Calculated properties

crystal	space group	functional	states at the Fermi level per eV per atom of its element (Ag 4d)	states at the Fermi level per eV per atom of its element (Au 5d)	states at the Fermi level per eV per atom of its element (Ga 4s)	states at the Fermi level per eV per atom of its element (Ga 4p)	states at the Fermi level per eV per atom of its element (Sn 5s)	states at the Fermi level per eV per atom of its element (Sn 5p)
AgAu₇Ga₂Sn₂	I4/mmm	DFT-r2SCAN	0.038	0.073	0.068	0.45	0.072	0.48